Calculated properties

Hf located at the Σ5 (001) twist grain boundary of fcc Cu, solute on the most highly compressed Cu site, 0.64 nm² of boundary per solute atom by r2SCAN (remark: this method missed its lab check; may depend strongly on the coverage) → energy change on moving the solute from a substitutional site in bulk Cu to the segregation site -0.75 eV